Simulation summary

- CaBi [P6₃/mmc, hexagonal]: r2SCAN meta-GGA net magnetic moment μ 0.00 μ_B/atom
- Zr₈O₈TeSe₇ [R3, rhombohedral]: r2SCANh net magnetic moment μ 0.00 μ_B/atom